DFT results

| formula | case | method | remark | gas-phase electronic part of the Gibbs energy barrier at 25 °C [kJ/mol] | continuum solvation part of the Gibbs energy barrier at 25 °C [kJ/mol] | zero-point part of the Gibbs energy barrier at 25 °C [kJ/mol] | thermal enthalpy part of the Gibbs energy barrier at 25 °C [kJ/mol] | entropic (-TΔS) part of the Gibbs energy barrier at 25 °C [kJ/mol] |
|---|---|---|---|---|---|---|---|---|
| water-induced Ge–O bond scission in the SiGe-oxide model cluster Ge(OH)3-OSiH3 in aqueous media | 4 further explicit waters, in pure water, associative path | ωB97M-V/SMD//B3LYP-D4 | this method missed its lab check | -39.0 | 11.9 | 17.5 | -8.5 | 71.0 |